Computed values

Crystal & Space group & Case & Theory & Remark & Isotropic ⁶⁷Zn hyperfine coupling a [MHz] & Axial ⁶⁷Zn hyperfine coupling b (A∥ = a + 2b) [MHz] \\
\hline
monoclinic InGaZnO$_{4}$ & P2/m & nearest-neighbor Li$_{\mathrm{Zn}}$–N$_{\mathrm{O}}$ pair, Ga and Zn ordered in rows, charge +1, spin 1/2, on the O site with 2 Ga and 2 Zn at a mean 2.03 Å, about C1 symmetry, nucleus: Zn with 4 O at 1.95 to 2.21 Å, 2.34 Å from the atom with the most spin & PBEsol on HSE06 geometries & this charge is never the stable one; the isotropic part lacks core polarization & 14.8 & 4.16 \\
wurtzite ZnO & P63mc & vacancy of O next to a vacancy of Zn, charge +2, spin 1, about Cs symmetry, nucleus: Zn with 4 O at 1.93 to 2.00 Å, 2.0 Å from the atom with the most spin, mean of 2 alike & DD-PBE0 on HSE06 geometries & the isotropic part lacks core polarization & -9.83 & -0.98 \\